First-principles data

Compound, Symmetry, System, Method, Remark, Result
Mn₂Ga, I4/mmm, -, r2SCAN, doubtful, lattice constant c 8.770 Å
TaP, I4₁md, "zirconium-on-tantalum substitution, site fraction 1/18", r2SCAN, "doubtful: the k-mesh, or the interpolation on it, may be too coarse", lattice constant c 11.45 Å
IrGaO₄, I4₁md, "carbon-on-oxygen substitution (next to 2 Ga and 1 Ir), with 12.5% carbon", r2SCAN, -, lattice constant c 6.210 Å; volumetric strain based on volume per atom 4.711 %
LiOsF₆, R3̄, "chlorine-on-fluorine substitution, with 16.7% chlorine", r2SCAN, -, lattice constant c 14.02 Å; mean dopant–neighbour distance over the 2 closest atoms 2.569 Å; volumetric strain based on volume per atom 27.70 %
CsYIn2Br6, R3, "S substituting for Br (site 1 of 2), 1 in 18", PBEsol, -, lattice constant c 21.31 Å; ⟨d_NN⟩ at the dopant site 2.541 Å; volumetric strain based on volume per atom -5.403 %
Pb₃O₄, P4₂/mbc, "manganese-on-lead substitution (3-fold site), site fraction 1/12", r2SCAN, -, lattice constant c 6.821 Å; mean dopant–neighbour distance over the 3 closest atoms 1.861 Å; volumetric strain based on volume per atom -3.231 %
palmierite-type Ba₃V₂O₈, -, "yttrium-on-vanadium substitution, site fraction 1/4", HSE06, -, lattice constant c 21.23 Å; mean dopant–neighbour distance over the 4 closest atoms 2.142 Å; volumetric strain based on volume per atom 4.236 %
PtS, P42/mmc, "Mo substituting for Pt, 25% Mo", r2SCAN, -, lattice constant c 6.087 Å
HgInCl, I4/mmm, "zinc-on-mercury substitution, with 10% zinc", r2SCAN+rVV10, -, lattice constant c 17.80 Å; mean dopant–neighbour distance over the 12 closest atoms 3.403 Å; volumetric strain based on volume per atom -1.852 %
CdSb₂Se₄, C2/m, "bismuth-on-antimony substitution, site fraction 1/12", r2SCAN+D3(BJ), doubtful, lattice constant c 7.443 Å
VNbO₄, I4̄m2, "phosphorus-on-oxygen substitution (next to 1 Nb and 2 V), site fraction 1/20", r2SCAN, -, lattice constant c 9.612 Å; mean dopant–neighbour distance over the 3 closest atoms 2.218 Å; volumetric strain based on volume per atom 1.157 %
FrCdP, P4/nmm, -, HSE06, doubtful: the cell may not be fully relaxed, lattice constant c 9.250 Å; volumetric mass density 6.349 g cm⁻³
CsCu₃S₂, P3̄m1, "selenium-on-sulfur substitution, site fraction 1/12", r2SCAN, doubtful, lattice constant c 6.746 Å
K2NiF4-type Ca₂SiO₄, -, "selenium-on-oxygen substitution (next to 2 Si), with 2.78% selenium", HSE06, -, lattice constant c 11.58 Å; mean dopant–neighbour distance over the 2 closest atoms 2.214 Å; volumetric strain based on volume per atom 4.716 %
BaWO4, C2/c, "Si substituting for O, 1 in 16", HSE06, -, lattice constant c 13.77 Å; ⟨d_NN⟩ at the dopant site 1.805 Å; volumetric strain based on volume per atom 5.272 %
Y₂Au₃Zn₄Al, P4̄m2, "silver-on-zinc substitution (site 3 of 3), site fraction 1/16", r2SCAN, -, lattice constant c 11.92 Å; mean dopant–neighbour distance over the 5 closest atoms 2.693 Å; volumetric strain based on volume per atom 0.580 %
Li₂SrPH, Cmcm, -, PBEsol, doubtful, lattice constant c 7.095 Å
δ′-Ti₂N, -, "vanadium-on-titanium substitution, with 25% vanadium", r2SCAN, -, lattice constant c 8.644 Å; mean dopant–neighbour distance over the 3 closest atoms 1.997 Å; volumetric strain based on volume per atom -3.760 %
SnSi₁₅, Pmm2, "arsenic-on-silicon substitution (site 2 of 11), site fraction 1/30", r2SCAN, doubtful, lattice constant c 10.95 Å
Ba₃Ti₂S₇, I4/mmm, "tellurium-on-sulfur substitution (site 3 of 3), site fraction 1/14", r2SCAN, doubtful, lattice constant c 25.43 Å
Mn2CoO6, P-31m, -, r2SCAN+D3(BJ), doubtful, lattice constant c 4.492 Å
beta-V₂O₅, -, "selenium-on-vanadium substitution (4-fold site), site fraction 1/8", r2SCAN+D3(BJ), doubtful, lattice constant c 7.168 Å
Na₃InCl₆, R3̄, "bromine-on-chlorine substitution, site fraction 1/18", HSE06, doubtful: two programs disagree under PBEsol, lattice constant c 17.98 Å
trigonal Se, P3121, "Cu substituting for Se, 3.7% Cu", r2SCAN+rVV10, -, lattice constant c 4.991 Å; mean dopant–neighbour distance over the 2 closest atoms 2.417 Å; volumetric strain based on volume per atom -3.661 %